First-principles data

layered hexagonal (held flat) Ga0.75Sc0.25N with compensating vacancies on 2.08% of the cation sites and compensating vacancies on 2.08% of the N sites, σ = 0, single SQS configuration, Ga35Sc12N47
functional: r2SCAN
remark: not checked against measurements
ΔE vs. wurtzite (B4): 256.5 meV per formula unit

Mg/Hf co-doped rocksalt AlN with 25% Mg and 25% Hf on the cation sites, σ = 0, single SQS configuration, Al24Mg12Hf12N48
functional: r2SCAN
remark: the same calculation in r2SCAN+rVV10 missed its lab check
ΔE vs. wurtzite (B4): 58.0 meV per formula unit

zinc-blende-type Ga0.75Sc0.25N alloyed with Y at a cation fraction of 16.7%, σ = 0, single SQS configuration, Ga28Sc12Y8N48
functional: LDA
remark: not checked against measurements
ΔE vs. wurtzite (B4): 74.0 meV per formula unit

zinc-blende-type Ga0.75Sc0.25N alloyed with In at a cation fraction of 16.7%, σ = 0, single SQS configuration, Ga28Sc12In8N48
functional: r2SCAN
remark: not checked against measurements
ΔE vs. wurtzite (B4): 47.8 meV per formula unit

rock salt Ga0.75Sc0.25N with La on 8.33% of the cation sites, stress-free, one quasi-random Ga32Sc12La4N48 cell
functional: r2SCAN+rVV10
remark: this method missed its lab check
ΔE vs. wurtzite (B4): 422.3 meV per formula unit

calcium and tantalum co-doped AlN, hexagonal BN-like polymorph with planarity enforced, 8.33% and 4.17% of cation sites respectively, σ = 0, single SQS configuration, Al42Ca4Ta2N48
functional: r2SCAN
remark: not checked against measurements
ΔE vs. wurtzite (B4): 196.9 meV per formula unit

zinc-blende-type GaN alloyed with B at a cation fraction of 4.17%, σ = 0, single SQS configuration, Ga46B2N48
functional: PBEsol
remark: not checked against measurements
ΔE vs. wurtzite (B4): 8.9 meV per formula unit

nitrogen-deficient layered hexagonal GaN (no buckling allowed) with Mg at a cation fraction of 12.5% compensated by vacancies at 4.17% of the nitrogen positions, σ = 0, single SQS configuration, Ga42Mg6N46
functional: r2SCAN
remark: not checked against measurements
ΔE vs. wurtzite (B4): 364.5 meV per formula unit

Al-doped layered hexagonal Ga0.75Sc0.25N (50% of cation sites, layers held flat), σ = 0, single SQS configuration, Al24Sc12Ga12N48
functional: LDA
remark: not checked against measurements
ΔE vs. wurtzite (B4): 135.9 meV per formula unit

Al0.75Sc0.25N in the NaCl (B1) structure containing 2.08% indium on the metal sites, σ = 0, single SQS configuration, Al35Sc12InN48
functional: HSE06 on r2SCAN+rVV10 geometries
remark: the same calculation in r2SCAN+rVV10 missed its lab check
ΔE vs. wurtzite (B4): 179.9 meV per formula unit

zinc blende AlN with Mg on 25% of the cation sites and Si on 25% of the cation sites, stress-free, one quasi-random Al24Mg12Si12N48 cell
functional: HSE06 on r2SCAN+rVV10 geometries
remark: not checked against measurements
ΔE vs. wurtzite (B4): 56.2 meV per formula unit

zinc-blende-type AlN alloyed with Lu at a cation fraction of 50%, σ = 0, single SQS configuration, Al24Lu24N48
functional: r2SCAN+rVV10
remark: not checked against measurements
ΔE vs. wurtzite (B4): 145.4 meV per formula unit

zinc-blende-type GaN alloyed with Zn and Hf at cation fractions of 8.33% and 8.33%, respectively, σ = 0, single SQS configuration, Ga40Zn4Hf4N48
functional: r2SCAN
remark: not checked against measurements
ΔE vs. wurtzite (B4): 8.3 meV per formula unit

GaN in the NaCl (B1) structure containing 50% scandium on the metal sites, σ = 0, single SQS configuration, Ga24Sc24N48
functional: LDA
remark: the same calculation in r2SCAN+rVV10 missed its lab check
ΔE vs. wurtzite (B4): 99.2 meV per formula unit

zinc-blende-type Al0.75Sc0.25N alloyed with Ca and Zr at cation fractions of 4.17% and 4.17%, respectively, σ = 0, single SQS configuration, Al32Sc12Zr2Ca2N48
functional: HSE06 on r2SCAN+rVV10 geometries
remark: not checked against measurements
ΔE vs. wurtzite (B4): 130.1 meV per formula unit

zinc blende ZnO with Sr on 4.17% of the cation sites, stress-free, one quasi-random Zn46Sr2O48 cell
functional: PBEsol
remark: not checked against measurements
ΔE vs. wurtzite (B4): 16.5 meV per formula unit